Mo [#229], periodically ordered alloy containing 1 Li_Mo per 16 Mo lattice sites, uncharged Mo15Li ordered cell, symmetry Pm-3m, pulled along [100] under uniaxial stress by PBEsol → true tensile stress (at 15% tensile strain) 25.5 GPa